Calculations on Cu3Au-type Ir3Hf with PBEsol yield a lowest ω_opt(Γ) (< 0 if imaginary) of 135.8 cm-1.
With PET-OMat-S (machine-learned potential), we obtain for SnSiO4 in Pmmm (at 5 GPa) an average volume per atom of 10.2 Å³/atom.
With MACE-MPA-0 (machine-learned potential), we obtain for TaNb3C2N2 in R-3m (+1.6% biaxial strain in the (0001) plane) an E(ε) − E(0) of 7.058 meV/atom and a direction-averaged in-plane stress σip (positive for tension) of 6.413 GPa.
With PBE+D4, we obtain for Zn2Cd3MgO6 in P3m1 (P3m1-ordered, unlike-pair fraction 0%) (remark: doubtful: it includes the strain energy of another functional's geometry) a total energy with respect to the P3m1 configuration with 25% unlike-atom pairs of -2.898 meV/atom.